compound, space group, system, method, remark, "log10 c_eq (per lattice site) at 400 °C, stoichiometric composition", base-10 logarithm of the equilibrium number of defects per lattice site at 400 °C in off-stoichiometric material with 0.2 at.% excess hafnium, base-10 logarithm of the equilibrium number of defects per lattice site at 400 °C in off-stoichiometric material with 0.2 at.% excess silicon
HfSi2, Cmcm, V_Hf, r²SCAN + dilute-defect thermodynamics with r²SCAN vibrations, this method missed its lab check on diffusion in compounds, -5.5, -11.5, -2.5
Hf2Si, I4/mcm, "Hf_i, interstitial void site, not a split interstitial, lowest-energy configuration found", r²SCAN + dilute-defect thermodynamics with r²SCAN vibrations, not checked against measurements, -53.7, -45.7, -59.3